Compound; Symmetry; Method; Remark; Alloy formation enthalpy from the Fm-3m parent compounds MgO and CuO [meV atom⁻¹]
Mg3CuO4; Pm-3m, #221; PBEsol+D3; doubtful: it includes the strain energy of another functional's geometry; -22.78